Simulation summary

When La8GaSn2 (C2/m) is calculated with DFT-r2SCAN, the N(EF) is 1.01 per eV per atom.